First-principles data

Nb3Fe2CoC [Fd-3m] by r2SCAN meta-GGA → maximum magnetic moment on an individual atom 2.88 μ_B, μ_0M_s 0.82 T, magnitude of the spin polarization at the Fermi level 29 %, energy of the lowest non-ferromagnetic order relative to the ferromagnetic state 154 meV per magnetic atom
HfFe3Co4 [Im-3m] by r2SCAN meta-GGA → maximum magnetic moment on an individual atom 3.12 μ_B, μ_0M_s 1.73 T, magnitude of the spin polarization at the Fermi level 61 %, energy of the lowest non-ferromagnetic order relative to the ferromagnetic state 173 meV per magnetic atom
HfTa2Co9 [P-3m1] by r2SCAN meta-GGA → maximum magnetic moment on an individual atom 0.97 μ_B, μ_0M_s 0.52 T, magnitude of the spin polarization at the Fermi level 94 %, energy of the lowest non-ferromagnetic order relative to the ferromagnetic state 11 meV per magnetic atom
Co2Sc2Se5 [C2/m] by r2SCAN+rVV10 → maximum magnetic moment on an individual atom 2.23 μ_B, μ_0M_s 0.00 T, energy of the lowest non-ferromagnetic order relative to the ferromagnetic state -142 meV per magnetic atom
MnAuSi2 [Pmma] by r2SCAN meta-GGA → maximum magnetic moment on an individual atom 4.15 μ_B, μ_0M_s 0.00 T, magnitude of the spin polarization at the Fermi level 0.00 %, energy of the lowest non-ferromagnetic order relative to the ferromagnetic state -116 meV per magnetic atom
Cu2PtRuO5 [P-1] by r2SCAN+U → maximum magnetic moment on an individual atom 1.10 μ_B, μ_0M_s 0.00 T, energy of the lowest non-ferromagnetic order relative to the ferromagnetic state -67 meV per magnetic atom
Mo3O5(OH) [P21/c] by r2SCAN meta-GGA → maximum magnetic moment on an individual atom 0.81 μ_B, μ_0M_s 0.00 T, magnitude of the spin polarization at the Fermi level 0.00 %
Ti2TcO6 [Imm2] by r2SCAN meta-GGA → maximum magnetic moment on an individual atom 1.54 μ_B, μ_0M_s 0.00 T, energy of the lowest non-ferromagnetic order relative to the ferromagnetic state -80 meV per magnetic atom